Crystal, Case, Theory, Remark, Result
the reaction Ir(CH2CHCH2)3* → Ir(CH2CHCH2)2* + CH2CHCH2* on Ir(111) precovered with 3.7 CH3C per nm², 1.61 nm² cell, harmonic transition-state theory on r2SCAN+rVV10//rev-vdW-DF2, the same calculation in rev-vdW-DF2 missed its lab check on clean surfaces' barriers, "200 °C forward rate constant, log10(k/s⁻¹) 2.1; 300 °C forward rate constant, log10(k/s⁻¹) 4.0; 400 °C forward rate constant, log10(k/s⁻¹) 5.4; log10 of the reverse reaction rate per site in s⁻¹ at unit coverages and 300 °C -21.5; log10 of the reactive sticking coefficient at 300 °C, neglecting site blocking by the layer -5.1"
clean C54-TiSi2(001) slab, "N atom (in C6H18N3Ti; bonded to 2 C and Ti, and to Ti of the surface; one of 2 alike) of reacted TiCp(NMe2)3 (split into C6H18N3Ti (on Si and Ti) and C5H5 (on Ti)), coverage 0.64 per nm²", RPBE ΔSCF on r2SCAN+rVV10 geometries, "not checked against measurements; the thin slab distorts; the surface is metastable, as it has a lower form; other products may be lower", "core-level N 1s binding-energy shift (relative to N bonded to 2 C and Ti in gaseous TiCp(NMe2)3, after adding the adsorbate-free surface's work function) -0.73 eV"
OH-terminated m-HfO2(001) (7.6 bridging OH nm⁻²), "Hf atom (in C3H8HfN; bonded to N, and to 4 O of the surface) of the adsorbed product of the step O-H* + (O)2Hf(NEtMe)2* → (O)3Hf(NEtMe)* + HNEtMe (earlier: Hf(NEtMe)4 binds at O-H and loses NEtMe as HNEtMe, then the grafted group loses NEtMe as HNEtMe to another O-H), coverage 0.95 per nm²", PBEsol ΔSCF on r2SCAN+rVV10 geometries, not checked against measurements; the product may have lower forms; less sure for a transition metal in a compound, "hafnium 4f7/2 photoemission binding-energy shift ΔE_b, referenced to Hf bound to 4 N in tetrakis(ethylmethylamino)hafnium gas 0.77 eV"
atomic Cl on the Si-terminated hexagonal MoSi2(10-11) surface, "1.4 Cl atoms/nm², most stable site", BEEF-vdW on rescaled rev-vdW-DF2 geometries, the same calculation in rev-vdW-DF2 missed its lab check on pure metals, "adsorption energy of Cl referenced to gaseous HCl minus ½ H2, negative if exothermic -1.14 eV"